Calculated properties

natrochalcite-type Cu2H3O10RbS2; PBEsol+SOC (remark: not the ground state); magnetic moment 0.11 μB per atom